First-principles data

When the (0001) surface of hexagonal-diamond Ge (P63/mmc) (16.7 Å film, hydrogen-capped) is calculated with RPBE, the excess energy per unit surface area vs. the bulk and free H2 molecules is 0.289 J/m².